DFT-LDA predicts that (Sr, Hf) co-substituted perovskite CaTiO3 (4 Sr on Ca sites and 4 Hf on Ti sites per 8 formula units) (single SQS, zero stress, space group P1, pseudocubic axes with a ≤ b ≤ c) (remark: not checked against measurements; the perovskite cell's tilts and polarity may come from its cation order) has a largest deviation of a cell angle from 90° of 0.1 degrees.